[GW (G0W0 from PBEsol)] wurtzite BN, ε_biax = +1.6% in the (11-20) plane: calculated band gap = 6.6 eV [measured: unstrained BN (h-BN, P63/mmc): band gap = 5.9 eV (approximate)]
[PET-OMat-S (machine-learned potential)] cubic Ga3BP4 (P-43m, No. 215): incompressibility = 90 GPa